Q: What does PET-MAD-S 1.6 (machine-learned potential) give for zinc on the silicon site in PdRuGeSi (space group No. 31) (1 in 8)?
A: The substitution energy E$_{sub}$ is 0.9 eV.

Task: estimate the r2SCAN+D3(BJ)+SOC result for chlorine on the sulfur site (site 1 of 2) in CdCu$_2$GeS$_3$Te (space group No. 8) (1 in 12) (remark: doubtful: it includes the strain energy of another functional's geometry).
Answer: substitution energy E$_{sub}$ 0.4 eV